First-principles data

1. Sc5Ga6 (Cmmm): r2SCAN meta-GGA shear modulus 45 GPa, modulus of elasticity 113 GPa
2. Ca2CoMoO6 (C2/m): r2SCAN+U shear modulus 65 GPa, modulus of elasticity 171 GPa
3. CaSnGeO₅ (P-1): r2SCAN meta-GGA shear modulus 56 GPa, modulus of elasticity 145 GPa
4. Lu₃Si₄ (Cmcm): r2SCAN+rVV10 shear modulus 67 GPa, modulus of elasticity 161 GPa
5. ZnGaAlSe4 (I-4): r2SCAN meta-GGA shear modulus 28 GPa, modulus of elasticity 69 GPa
6. HfTa5C6 (C2/m): r2SCAN meta-GGA shear modulus 227 GPa, modulus of elasticity 553 GPa
7. Cu2HgSiTe3S (Cm): r2SCAN meta-GGA shear modulus 24 GPa, modulus of elasticity 64 GPa
8. RbPd₄S₂ (Cmmm): r2SCAN meta-GGA shear modulus 20 GPa, modulus of elasticity 54 GPa
9. K4BaI6 (Cmcm): r2SCAN+rVV10 shear modulus 6 GPa, modulus of elasticity 17 GPa
10. NiIr₄ (I4/m): r2SCAN meta-GGA shear modulus 186 GPa, modulus of elasticity 472 GPa
11. Hg₂SeS (P3₁21): r2SCAN+rVV10 shear modulus 14 GPa, modulus of elasticity 35 GPa
12. Sc3BO6 (Cmc21): r2SCAN meta-GGA shear modulus 85 GPa, modulus of elasticity 220 GPa
13. tetragonal indium monotelluride: r2SCAN+rVV10 shear modulus 15 GPa, modulus of elasticity 38 GPa
14. Zr3IrS (Cmcm): r2SCAN meta-GGA shear modulus 66 GPa, modulus of elasticity 171 GPa
15. LiCrTiO4 (Imma): r2SCAN+U shear modulus 78 GPa, modulus of elasticity 198 GPa
16. V3AsN (Cmcm): r2SCAN meta-GGA shear modulus 81 GPa, modulus of elasticity 207 GPa
17. FeNiSb₄ (P2/m): r2SCAN meta-GGA shear modulus 46 GPa, modulus of elasticity 117 GPa
18. CaAgP (P6₃/mmc): r2SCAN meta-GGA shear modulus 38 GPa, modulus of elasticity 96 GPa
19. LiYb₂Cl₅ (C2/c): r2SCAN+rVV10 shear modulus 20 GPa, modulus of elasticity 52 GPa
20. Ta₄Fe₂N (Fd-3m): r2SCAN meta-GGA shear modulus 134 GPa, modulus of elasticity 339 GPa
21. Sc₂PtSi (Amm2): DFT-LDA shear modulus 53 GPa, modulus of elasticity 139 GPa
22. CrFe₃ (Pm-3m): r2SCAN meta-GGA shear modulus 37 GPa, modulus of elasticity 102 GPa
23. KZnAsO4 (I-4): r2SCAN+rVV10 shear modulus 7 GPa, modulus of elasticity 21 GPa
24. Zr₃AlC (Cmcm): r2SCAN meta-GGA shear modulus 94 GPa, modulus of elasticity 228 GPa
25. HfTi₂N₄ (Cmcm): DFT (PBEsol) shear modulus 168 GPa, modulus of elasticity 418 GPa
26. Cs₃Te₂S (P-62m): r2SCAN+rVV10 shear modulus 5 GPa, modulus of elasticity 14 GPa
27. Sr₂Mg₁₃Zn₄ (C2/m): r2SCAN+rVV10 shear modulus 26 GPa, modulus of elasticity 65 GPa
28. Zr5TiN6 (Cmcm): r2SCAN meta-GGA shear modulus 170 GPa, modulus of elasticity 418 GPa
29. Sc₆CuAl₃ (C2/m): r2SCAN meta-GGA shear modulus 42 GPa, modulus of elasticity 106 GPa
30. CuGe64 (R-3m): DFT (PBEsol) shear modulus 41 GPa, modulus of elasticity 101 GPa
31. Li4MgHg (P21/m): r2SCAN meta-GGA shear modulus 12 GPa, modulus of elasticity 32 GPa
32. SbSe₂ (C2/m): r2SCAN+D4 shear modulus 13 GPa, modulus of elasticity 33 GPa